Calculated properties

Compound, Functional, Remark, Result
Se₅₈Sb₂₄As₁₈ glass, r2SCAN+rVV10, a learned potential made the glass, mean Z*_As 1.64 e; mean Z*_Sb 2.94 e; mean Z*_Se -1.73 e
Te₃₉Ga₂₈Sb₂₇Se₆ glass, r2SCAN+rVV10, a learned potential made the glass, specific mass 5.60 g/cc
amorphous In28Zn28Ga26Al18 oxide, r2SCAN+rVV10, a learned potential made the glass, "cv (harmonic, 100 K) 0.201 kJ/(kg K); cv (harmonic, 150 K) 0.295 kJ/(kg K); cv (harmonic, 200 K) 0.369 kJ/(kg K); cv (harmonic, 250 K) 0.425 kJ/(kg K); cv (harmonic, 300 K) 0.466 kJ/(kg K); cv (harmonic, 400 K) 0.520 kJ/(kg K)"
SnO₂-Ga₂O₃-WO₃ glass (molar ratio 68.2:17.6:14.1), r2SCAN+rVV10, a learned potential made the glass, specific mass 6.38 g/cc
SnO₂-SiO₂-ZnO glass (molar ratio 79:13:8), r2SCAN+rVV10, a learned potential made the glass; this method failed its lab check; its conductivities tend to be low, AF thermal conductivity at 300 K 0.708 W/m·K; thermal diffusivity at 300 K 0.299 mm²/s
SiO₂-ZrO₂-P₂O₅ glass (molar ratio 73.8:23.6:2.6), r2SCAN+rVV10, a learned potential made the glass, "cv (harmonic, 100 K) 0.241 kJ/(kg K); cv (harmonic, 150 K) 0.369 kJ/(kg K); cv (harmonic, 200 K) 0.473 kJ/(kg K); cv (harmonic, 250 K) 0.559 kJ/(kg K); cv (harmonic, 300 K) 0.630 kJ/(kg K); cv (harmonic, 400 K) 0.737 kJ/(kg K)"
Te₄₇.₆Se₂₂.₄Ge₂₁As₉ glass, a learned potential, -, specific mass 4.923 g/cc; atom density 29.519 atoms/nm³; average coordination number 2.581
amorphous B55C28H17 at 2.052 g/cm³, r2SCAN+rVV10, a learned potential made the glass; this method failed its lab check; its conductivities tend to be low, AF thermal conductivity at 300 K 1.32 W/m·K; thermal diffusivity at 300 K 0.577 mm²/s